First-principles data

| Compound | Space group | Case | Functional | Remark | Result |
|---|---|---|---|---|---|
| strontium copper cobalt nitride Sr4CuCoN4 | C2/m, no. 12 | +1% biaxial strain in the (001) plane | r2SCAN | - | energy relative to the unstrained structure 1.486 meV atom⁻¹; average in-plane stress (tensile positive) 1.413 GPa |
| indium gallium aluminum antimonide InGaAlSb3 | Imm2, no. 44 | -1% biaxial strain in the (100) plane | PBEsol | - | energy relative to the unstrained structure 2.001 meV atom⁻¹; average in-plane stress (tensile positive) -1.018 GPa |
| ordered Hf0.5Zr0.5Cl4 | P2, no. 3 | +2% biaxial strain in the (100) plane | LDA | - | energy relative to the unstrained structure 1.965 meV atom⁻¹; average in-plane stress (tensile positive) 0.586 GPa |
| Ge3Si5 | Amm2 | +1.5% biaxial strain in the (001) plane | r2SCAN | - | energy relative to the unstrained structure 4.763 meV atom⁻¹; average in-plane stress (tensile positive) 2.438 GPa |
| w-InN | - | +1.5% biaxial strain in the (0001) plane, other dimensions held | PBE | - | energy relative to the unstrained structure 6.357 meV atom⁻¹; average in-plane stress (tensile positive) 4.095 GPa |
| ordered AlAs0.5Sb0.5 | P3m1, no. 156 | +4.5% uniaxial strain along [1-100] | WC | - | energy relative to the unstrained structure 14.07 meV atom⁻¹; stress along the uniaxial loading direction (positive for tension) 3.803 GPa |
| ordered NaCl0.6I0.4 | C2/m, no. 12 | +0.5% biaxial strain in the (001) plane | PET-OMAD-S (machine-learned potential) | - | energy relative to the unstrained structure 0.156 meV atom⁻¹; average in-plane stress (tensile positive) 0.191 GPa |
| ordered In0.5Ga0.5Se0.75Te0.25 | - | two-dimensional (2D) nanosheet, +0.75% biaxial strain in its plane | PBEsol | - | energy relative to the unstrained structure 0.428 meV atom⁻¹ |
| ordered Sr0.25Ca0.75Si2 | C222, no. 21 | -2.4% uniaxial strain along [010] | PET-OMat-S (machine-learned potential) | - | energy relative to the unstrained structure 6.106 meV atom⁻¹; stress along the uniaxial loading direction (positive for tension) -3.866 GPa |
| ordered Ta0.5Nb0.5P | Imm2, no. 44 | +0.5% uniaxial strain along [010] | PBEsol | - | energy relative to the unstrained structure 0.303 meV atom⁻¹; stress along the uniaxial loading direction (positive for tension) 1.359 GPa |
| ordered Rb0.5Li0.5TaO3 | Pmm2, no. 25 | +1% uniaxial strain along [100] | optB88-vdW | - | energy relative to the unstrained structure 1.308 meV atom⁻¹; stress along the uniaxial loading direction (positive for tension) 3.257 GPa |
| Ag5In4Sn intermetallic | Cm, no. 8 | +2% biaxial strain in the (010) plane | r2SCAN | doubtful | energy relative to the unstrained structure 4.376 meV atom⁻¹ |